First-principles data

Q: What does r2SCAN meta-GGA give for BaPtAsO6 (No. 149)?
A: The interband ε2 (3 eV) is 1.0 and the interband ε2 (5 eV) is 5.3.

Q: What does r2SCAN meta-GGA give for Rh6In2Sn3B2 (No. 189)?
A: The interband ε2 (0.5 eV) is 37, the interband ε2 (0.75 eV) is 33, the interband ε2 (1 eV) is 44, the interband ε2 (1.25 eV) is 30, the interband ε2 (1.5 eV) is 23 and the interband ε2 (2 eV) is 17.

Task: estimate the r2SCAN+rVV10 result for CuGaTe2 (No. 160).
Answer: interband ε2 (3 eV) 8.8 and interband ε2 (5 eV) 11

Q: What does r2SCAN meta-GGA give for C15 ZrCo2 (No. 227)?
A: The interband ε2 (0.5 eV) is 53, the interband ε2 (0.75 eV) is 56, the interband ε2 (1 eV) is 51, the interband ε2 (1.25 eV) is 48, the interband ε2 (1.5 eV) is 37 and the interband ε2 (2 eV) is 30.